DFT results

rutile-type tungsten dioxide, (001)-plane biaxial strain: +3%, cell clamped out of plane by DFT-LDA => mean density of states in a window of roughly ±0.2 eV centred on E_F 0.249 states/eV per atom, energy relative to the unstrained structure 46.52 meV/atom, average in-plane stress (tensile positive) 21.83 GPa
LaSn2Pb (P4/mmm) by DFT (PBEsol) => mean density of states in a window of roughly ±0.2 eV centred on E_F 0.649 states/eV per atom
La2PtSiO6 (P4/mmm) by DFT (PBE) (remark: doubtful) => mean density of states in a window of roughly ±0.2 eV centred on E_F 0.100 states/eV per atom
ordered Hf0.4Zr0.4Ti0.2N (R-3m) by SCAN (remark: doubtful: the k-mesh, or the interpolation on it, may be too coarse) => mean density of states in a window of roughly ±0.2 eV centred on E_F 0.351 states/eV per atom
D022 tantalum trialuminide by TPSS => mean density of states in a window of roughly ±0.2 eV centred on E_F 0.156 states/eV per atom, average v_F 3.503 10⁵ m/s
NaPd4Sb2 (R-3m) by DFT (PBE) => mean density of states in a window of roughly ±0.2 eV centred on E_F 0.508 states/eV per atom
Zr2WTaSi4 (Pm) by DFT (PBEsol) => mean density of states in a window of roughly ±0.2 eV centred on E_F 0.589 states/eV per atom
ScAuGe (P63mc), +3% (11-20) biaxial strain by LDA (VWN) (remark: doubtful: the average over energy may be far from the value at the Fermi level itself, and can even change the other way) => mean density of states in a window of roughly ±0.2 eV centred on E_F 0.386 states/eV per atom
B2 rhodium aluminide (Pm-3m), external pressure of 10 GPa by DFT (r2SCAN) => mean density of states in a window of roughly ±0.2 eV centred on E_F 0.229 states/eV per atom, average v_F 6.388 10⁵ m/s
ordered W0.5Mo0.5Te2, 2D form by DFT (PBE) => mean density of states in a window of roughly ±0.2 eV centred on E_F 0.189 states/eV per atom
rock-salt lanthanum arsenide, uniaxial strain ∥ [110]: +1.5% by optB88-vdW (remark: doubtful) => mean density of states in a window of roughly ±0.2 eV centred on E_F 0.102 states/eV per atom
NaBi2 (Fd-3m) by TPSS (remark: doubtful) => mean density of states in a window of roughly ±0.2 eV centred on E_F 0.626 states/eV per atom